DFT-r2SCAN predicts that a neutral silver-on-aluminum antisite in LiAgAl2Se4 [No. 121] (40-atom cell) has an average outward breathing displacement of the defect's nearest neighbours of 0.212 Å and a largest displacement of a host atom of 0.216 Å.